- tetragonal BeZnSe2 (P-4m2, #115): r2SCAN lattice constant a 3.812 Å, c 5.467 Å, density 4.855 g/cc, average nearest-neighbour interatomic distance 2.308 Å
- tetragonal SrNiRuGe2 (I-4m2, #119), biaxially strained by +3% in the (001) plane: r2SCAN+rVV10 V/N 18.7 Å³ per atom